Computed values

## hafnium zirconate in Pc, gallium substituting for hafnium complexed with yttrium substituting for hafnium (GaHf–YHf), polar orthorhombic phase, Hf and Zr in alternate (001) planes, charge -1, spin 1/2, about C1 symmetry, nucleus: O with 1 Hf at 2.05 Å, 1 Ga at 2.10 Å, 1 Zr at 2.19 Å and 1 O at 2.33 Å, 2.33 Å from the atom with the most spin
HSE06 hybrid DFT results
remark: a lower, rearranged state exists
net p spin on the atom (in its PAW sphere): 0.242 electrons

## gaseous RuBr4, name: ruthenium tetrabromide
binary-encounter-Bethe (BEB) theory on G0W0 levels//ωB97X-D3(BJ) results
remark: not checked against measurements
electron-impact ionization rate coefficient (Maxwellian electrons, kT = 2 eV): 8e-16 m³/s
electron-impact ionization rate coefficient (Maxwellian electrons, kT = 3 eV): 6.3e-15 m³/s
electron-impact ionization rate coefficient (Maxwellian electrons, kT = 5 eV): 3.9e-14 m³/s
electron-impact ionization rate coefficient (Maxwellian electrons, kT = 10 eV): 1.8e-13 m³/s

## non-crystalline In–Ga–Zn oxide with [In]:[Ga]:[Zn] = 1:3:2, Ga atom (bonded to 4 O; 1.90 Å from the defect) at an O vacancy (charge +2; the missing O was bonded to 2 Ga and 1 Zn; nearest metals Ga at 1.9 Å, Zn at 2.6 Å, Ga at 2.6 Å, Ga at 3.3 Å and Zn at 3.4 Å)
HSE06 on r²SCAN geometries results
remark: such values missed their lab check; a learned potential made the glass
quadrupole coupling C_Q of ⁷¹Ga: 18.1 MHz

## polar orthorhombic ZrO2 (space group Pca2_1) with 6.25% of the cations replaced by Ge and 6.25% by Sn, σ = 0, Zr28Ge2Sn2O64 SQS (one configuration), homogeneous P reversal through P4_2/nmc
r²SCAN+rVV10 results
volume per cation site (at the transition state): 33.96 Å³
calculated band gap (at the transition state): 4.16 eV

## amorphous In2O3 (a-In2O3), In atom (bonded to 6 O at 2.12 to 2.33 Å), non-defective cell, melt-quench realization 5
r²SCAN with semicore states results
remark: such values missed their lab check, which had only other elements; a learned potential made the glass
quadrupole coupling C_Q of ¹¹⁵In: 131 MHz

## an O vacancy with added Cl near the interface of HfO2 on Si(001), 0.3 Å into the amorphous HfO2 from interface 1, the upper (001) face of Si against HfO2
HISS results
remark: one site in one model; one charge is only metastable; the defect moves or rebonds away from this site; includes a wider rearrangement of the stack; the same calculation in HSE06 missed its lab check
transition level above valence band of Si (+1/-1): 1.58 eV

## AlN(0001) with every outermost Al singly capped (OH:H2O = 3:1), after adsorptive uptake of 6.0 HCl nm⁻², removal of one surface atom as NH3(g), in-plane supercell area: 1.00 nm2
rev-vdW-DF2//r²SCAN+rVV10 results
remark: not checked against measurements; a rebuilt layer, which a real surface needn't reach; an upper bound; the polar slab has an unscreened field; the starting surface has a lower form
removal energy (at the easiest site found, with any ligands taken from the surface): 0.84 eV

## gaseous TaCl4, name: tantalum tetrachloride
G0W0@ωB97X-D3(BJ)//ωB97X-D3(BJ) results
remark: not checked against measurements
binding energy of occupied level 7 (counted from the highest, with levels of like energy grouped): 13.7 eV
binding energy of occupied level 8 (counted from the highest, with levels of like energy grouped): 14.1 eV
binding energy of occupied level 9 (counted from the highest, with levels of like energy grouped): 14.6 eV
binding energy of occupied level 10 (counted from the highest, with levels of like energy grouped): 25.1 eV
binding energy of occupied level 11 (counted from the highest, with levels of like energy grouped): 25.4 eV

## monoclinic zirconium oxide in P2_1/c, gallium substituting for zirconium complexed with tantalum substituting for zirconium (GaZr–TaZr), charge -1, spin 1/2, about C1 symmetry, nucleus: O with 1 Ga at 2.07 Å, 2 Zr at 2.17 to 2.42 Å and 1 Ta at 2.22 Å, 2.22 Å from the atom with the most spin
HSE06 hybrid DFT results
isotropic ¹⁷O hyperfine coupling a: 0.16 MHz
axial ¹⁷O hyperfine coupling b (A∥ = a + 2b): -3.24 MHz
quadrupole coupling eQVzz/h of ¹⁷O: -2.53 MHz
field-gradient asymmetry η: 0.71
net spin on the atom (in its Voronoi cell): 0.029 electrons
net p spin on the atom (in its PAW sphere): 0.005 electrons

## pristine Ru(0001), O atom (bonded to C, and to Ru of the surface; one of 2 alike) of intact adsorbed Co(CO)3(NO), at a coverage of 0.99/nm²
r²SCAN ΔSCF on r²SCAN+rVV10 geometries results
remark: its lab check passed, but had no case like this; partly dissociated, with a bond stretched by over 18%
core-level O 1s binding energy (from the Fermi level, calibrated to one measured line): 531.02 eV

## reaction Ni(iPr-amd)2* → Ni(CH3CH(CH3)NC(CH2)NCH(CH3)CH3)(iPr-amd)* + H* on Ni/Si-terminated NiSi(111) precovered with 7.8 Ni per nm², 1.54 nm² cell, iPr-amd: N,N'-diisopropylacetamidinate
harmonic transition-state theory on RPBE//rev-vdW-DF2 results
remark: the surface itself rearranges; close to its periodic image, so may depend on the cell's size; may be too fast, as any rise to the separated fragments isn't counted
log10 of the forward rate constant in s⁻¹ (200 °C): 5.3
log10 of the forward rate constant in s⁻¹ (300 °C): 6.6
log10 of the forward rate constant in s⁻¹ (400 °C): 7.5
log10 of the reaction probability per collision from the gas (300 °C): -11.4

## Hf0.5Zr0.5O2/SiO2 on Si(001), Si atom (bonded to 1 O at 1.70 Å and 2 Si at 2.42 to 2.43 Å; 0.0 Å from the defect's centre; 0.1 Å into the Si from the Si/SiO2 interface at the channel's lower face) at a Si dangling bond (backed by two Si and one O) (charge -1; 0.1 Å into the Si from the Si/SiO2 interface at the channel's lower face) in a stack
PBEsol ΔSCF on HSE06 geometries results
remark: atoms' shifts narrowly missed their lab check; one small model of the interface; the frozen core made Si's shifts 12% too large in test molecules
core-level Si 2p binding-energy shift (relative to the same atom without the defect): -1.37 eV
initial-state part of the Si 2p shift (relative to the same atom without the defect): -1.04 eV
final-state (screening) part of the Si 2p shift (relative to the same atom without the defect): -0.33 eV